r2SCAN+rVV10 predicts that NiAs-type magnesium telluride has a density of 4.62 g/cm³, an energy above competing phases of 304 meV/atom, a cohesive energy of 2.89 eV/atom and a states at Fermi level of 0.23 per eV per atom. Experiment gives MgTe (phase not stated) a density of 3.86 g/cm³ (hexagonal) and a cohesive energy of 571 kJ/mol (heats of formation).